## RaLi2GeTeSe3 [Cm, No. 8]
DFT-HSE06 results
theoretical E_gap: 2.0 eV

## scandium nickel silicide Sc2Ni6Si, (100)-oriented film, ca. 8 Å thick, in the ordered crystal's own setting
GAM results
theoretical E_gap: 0.0 eV

## hafnium gallium tin nitride Hf4GaSnN2 [P-6m2, No. 187], (11-20) surface plane, 8.0-Å-thick slab
DFT-r2SCAN results
theoretical E_gap: 0.0 eV

## intermetallic CoNi2 [C2/c, No. 15], (010) surface plane, 11.0-Å-thick slab
DFT-r2SCAN results
theoretical E_gap: 0.0 eV